- VFeB₆ (Pmn2₁, No. 31): r²SCAN density ρ 4.83 g/cm^3, formation energy ΔE_cp relative to the most competing phases 26 meV per atom, cohesive energy per atom 6.14 eV/atom, DOS at the Fermi level 0.26 per eV per atom
- Pt₂CuB (Immm, No. 71), (130) face: r²SCAN surface energy γ 1.29 J/m^2